crystal; system; method; remark; energy relative to the bulk rutile (P42/mnm) phase [meV per cation]
7-cation-layer rutile (P42/mnm) TiO2(001) slab in vacuum; unpassivated; one-shot HSE06 on r2SCAN+rVV10 orbitals and geometries; "not checked against measurements; these methods wrongly put other TiO2 phases below rutile"; 589.7